Q: What does DFT (r2SCAN) give for neutral antisite Mn on the Ga sublattice in MnGa4 (space group No. 229) (30-atom simulation cell)?
A: The density of states within about 0.4 eV of the Fermi level is 0.280 states/eV per atom, the spin polarisation near the Fermi level is -15.61 %, the net spin moment of the cell is 4.121 μB and the largest spin moment on one atom is 3.715 μB.

Task: estimate the optB88-vdW result for a neutral W self-interstitial in TaWTe4 (space group No. 187) (24-atom simulation cell).
Answer: density of states within about 0.4 eV of the Fermi level 0.523 states/eV per atom